Crystal, System, Theory, Remark, Result
α-cristobalite SiO2(101) surface with 4.9 single silanol groups per nm², "surface O atom (bonded to Si, and to Mo of the adsorbate; 0.3 Å below the adsorbate-free surface's top heavy atom) beside the adsorbed product of the step O-Mo(NMe2)3* → O-MoH(NMe2)2* + MeN=CH2 (earlier: Mo(NMe2)4 binds at O-H and loses NMe2 as HNMe2), coverage 0.61 per nm²", r2SCAN ΔSCF on r2SCAN+rVV10 geometries, "its lab check passed, but had no case like this; not fully relaxed in its magnetic state; the product may have lower forms", "core-level O 1s binding energy (from the vacuum level of the adsorbate-free surface, calibrated to one measured line) 536.87 eV; core-level O 1s binding-energy shift (relative to the substrate's own line) -1.11 eV; initial-state part of the O 1s shift (relative to the substrate's own line) -0.14 eV; final-state (screening) part of the O 1s shift (relative to the substrate's own line) -0.97 eV"
amorphous HfO2 with a surface OH density of 6.7 nm⁻², "surface O atom (bonded to H and Hf, and to C of the adsorbate; donating an H bond to O; 0.4 Å below the adsorbate-free surface's top heavy atom) beside intact adsorbed butanal, coverage 0.84 per nm²", r2SCAN ΔSCF on r2SCAN+rVV10 geometries, "its lab check passed, but had no case like this; one small patch, and a learned potential made the glass; a bond of the surface opens", "core-level O 1s binding energy (from the vacuum level of the adsorbate-free surface, calibrated to one measured line) 537.50 eV; core-level O 1s binding-energy shift (relative to the substrate's own line) 3.15 eV; initial-state part of the O 1s shift (relative to the substrate's own line) 1.91 eV; final-state (screening) part of the O 1s shift (relative to the substrate's own line) 1.24 eV"
"hydroxylated α-Al2O3(0001), with 15.3 bridging OH per nm²", "surface O atom (bonded to H and 2 Al, and to Hf of the adsorbate; donating 2 H bonds to O; level with the adsorbate-free surface's top heavy atom; one of 2 alike) beside the adsorbed product of the step O-H* + HfCl4 → O-HfCl3* + HCl, coverage 0.73 per nm²", HSE06 ΔSCF on r2SCAN+rVV10 geometries, "its lab check passed, but had no case like this; the product may have lower forms", "core-level O 1s binding energy (from the vacuum level of the adsorbate-free surface, calibrated to one measured line) 535.95 eV; core-level O 1s binding-energy shift (relative to the substrate's own line) 1.80 eV"